compound & symmetry & functional & computed electronic band gap [eV] \\
\hline
C$_6$H$_{10}$Cl$_4$N$_4$Pd & P-1 & r²SCAN+D3(BJ) & 2.10 \\